DFT results

4H-SiC (P63mc), interstitial H next to interstitial N, 4H polytype, charge +1, spin 1/2, about Cs symmetry, nucleus: Si with 1 N at 1.75 Å and 3 C at 1.84 to 1.88 Å, 1.75 Å from the atom with the most spin
functional: DD-PBE0 on HSE06 geometries
atomic spin population (Voronoi partitioning): -0.001 electrons

amorphous WO3 with 4.1 OH per nm² (a model of tungsten's native oxide), reaction O-H* + MoF6 → O-MoF5* + HF, 1.46 nm² cell, gas at 10 Pa
functional: transition-state theory on HSE06-D3(BJ)//r2SCAN+rVV10
remark: r2SCAN+rVV10 missed its lab check on sticking probabilities; an upper limit; one patch of a glass that a learned potential made; with estimated vibrations
Arrhenius activation energy for reaction from the adsorbed state (250 °C): 0.80 eV
log k (base 10, k in s⁻¹) for the surface reaction from the adsorbed state at 250 °C: 3.1
log10 of the reactive sticking coefficient at 250 °C: -9.0